HISS gives Mg2HgZn5Se8 (P3m1) (on the lattice of Mg2HgZn5S8) a calculated smallest valence-to-conduction band gap at the same k-point of 2.353 eV.

rev-vdW-DF2 gives intermetallic TaMnPt2 (Fmmm) a magnetic moment per atom of 0.7 μ_B/atom.

N12 gives weberite-type TaLa3O7 (ε_[100] = +1%, uniaxial) an atomic volume of 15 A^3/atom.

PBEsol predicts that intermetallic TiRh4Zn2Al (P4/mmm) has a wavenumber of the lowest-lying optical phonon at the Brillouin zone centre (negative if imaginary) of 119.5 1/cm, a ρ_ph(300 K) in the ab plane of 7.474 μΩ cm, a phonon-limited resistivity along the c axis at 300 K of 6.031 μΩ cm, an electron-phonon coupling constant λ of 0.093 and a mean free path of electrons at 300 K of 31.77 nm.